{"formula": "dried amorphous SiO₂ substrate with exposed, strained silicon sites and 1.4 × 10¹⁴ free OH groups per cm²", "case": "C atom (in CHO2; bonded to H and 2 O) of reacted HCOOH (split into CHO2 (on Si) and H (on O)), surface concentration Γ = 0.69 nm⁻²", "xc": "r2SCAN ΔSCF on r2SCAN+rVV10 geometries", "remark": "not checked against measurements; one small patch, and a learned potential made the glass; the surface is metastable, as it has a lower form; other products may be lower; less sure, as electrons probably drifted into a level that the hole pulls down", "EB(C 1s) − EB(C 1s of gaseous HCOOH, site bonded to H and 2 O) [eV]": -0.20, "final-state (screening) part of the C 1s shift (relative to C bonded to H and 2 O in gaseous HCOOH) [eV]": -1.22}
{"formula": "bare Ru(0001)", "case": "C atom (bonded to H and 2 C, and to Ru of the surface; C-C 1.44 Å, C-surface Ru 2.59 Å) of intact adsorbed PhSH, coverage 0.99 per nm²", "xc": "PBEsol ΔSCF on r2SCAN+rVV10 geometries", "remark": "not checked against measurements; at best metastable, as a reacted form is lower", "core-level C 1s binding-energy shift (relative to C bonded to H and 2 C in gaseous PhSH, 1.39 and 1.40 Å from its heavy neighbours, after adding the adsorbate-free surface's work function) [eV]": -0.39}
{"formula": "hydroxylated monoclinic HfO2(-111), with 2.3 terminal OH and 2.3 bridging OH per nm²", "case": "C atom (bonded to O and 2 C, and to O of the surface) of intact adsorbed hexafluoroacetylacetone (enol), coverage 0.76 per nm²", "xc": "HSE06 ΔSCF on r2SCAN+rVV10 geometries", "remark": "not checked against measurements; at best metastable, as a reacted form is lower; a bond of the surface opens", "C 1s BE shift from the C site in an isolated Hhfac molecule coordinated to O and 2 C (adjacent non-hydrogen atoms at 1.31, 1.36 and 1.52 Å) [eV]": -0.18}
{"formula": "sapphire (aluminum(III) oxide)", "case": "carbon–vacancy defect pair (C_O–Va_O), charge 0, atom: C with 4 Al at 1.87 to 1.99 Å, part of the defect", "xc": "HSE06 ΔSCF on r2SCAN geometries", "remark": "such values missed their lab check", "C 1s core-level binding energy shift relative to substitutional C on the Al site in charge state +1 [eV]": -12.34}
{"formula": "Si(100)-(2×1):H,OH with one of each on every dimer and all OH along the same edge of the row", "case": "C atom (in C9H24HfN3; bonded to 2 H, N and C; one of 3 alike) of the adsorbed product of the step O-H* + Hf(NEtMe)4 → O-Hf(NEtMe)3* + HNEtMe, surface concentration Γ = 0.85 nm⁻²", "xc": "r2SCAN ΔSCF on r2SCAN+rVV10 geometries", "remark": "not checked against measurements; the product may have lower forms", "ΔBE(C 1s) vs. gas-phase TEMAHf (reference C bonded to 2 H, N and C) [eV]": -0.78, "initial-state part of the C 1s shift (relative to C bonded to 2 H, N and C in gaseous Hf(NEtMe)4) [eV]": 0.52, "final-state (screening) part of the C 1s shift (relative to C bonded to 2 H, N and C in gaseous Hf(NEtMe)4) [eV]": -1.30}